First-principles data

Within r2SCAN+rVV10, ZnSn2Cl6 (space group R3, #146) is found to have an integrated intensity of the strongest infrared band of 431 km/mol per formula unit, a volume-normalised total infrared band strength of 8.03 km/mol per Å³, a fraction of the total IR intensity in the strongest line of 23 % and a frequency of the highest optical mode at q = 0 neglecting LO–TO splitting of 271 1/cm.